orthorhombic CaY2Al (Immm, orthorhombic); r²SCAN; absorptive part of the interband relative permittivity at 0.5 eV: 58; absorptive part of the interband relative permittivity at 0.75 eV: 42; absorptive part of the interband relative permittivity at 1 eV: 31; absorptive part of the interband relative permittivity at 1.25 eV: 20; absorptive part of the interband relative permittivity at 1.5 eV: 17; absorptive part of the interband relative permittivity at 2 eV: 15
Th2GeSe (R-3m); r²SCAN+rVV10; absorptive part of the interband relative permittivity at 0.5 eV: 27; absorptive part of the interband relative permittivity at 0.75 eV: 11; absorptive part of the interband relative permittivity at 1 eV: 5.5; absorptive part of the interband relative permittivity at 1.25 eV: 3.4; absorptive part of the interband relative permittivity at 1.5 eV: 3.7; absorptive part of the interband relative permittivity at 2 eV: 7.7
Ti3PN (Cmcm); r²SCAN; absorptive part of the interband relative permittivity at 3 eV: 12; absorptive part of the interband relative permittivity at 5 eV: 10
orthorhombic Sr2Rh5Ga4 (Fmmm, orthorhombic); r²SCAN; absorptive part of the interband relative permittivity at 3 eV: 8.6; absorptive part of the interband relative permittivity at 5 eV: 4.9